{"compound": "hexagonal CoRh(11-20) surface", "space_group": "P-6m2", "system": "8.0 Å slab", "method": "GGA-PBE", "density of states within about 0.2 eV of the Fermi level [states/eV per atom]": 1.400, "spin polarisation near the Fermi level [%]": -31.82, "largest spin moment on one atom [μB]": 2.066}